First-principles data

Compound, System, Theory, Remark, ⁷⁵As isotropic hfcc [MHz], Axial component T of the As-75 hyperfine tensor (A∥ = a_iso + 2T) [MHz]
GaAs, "hydrogen-selenium pair (H_i–Se_As), charge +1, spin 1/2, about C3v symmetry, nucleus: As with 4 Ga at 2.42 to 2.46 Å, 3.63 Å from the atom with the most spin, mean of 3 alike", DD-PBE0 on HSE06 geometries, this charge is never the stable one; the isotropic part lacks core polarization, 17.1, 1.86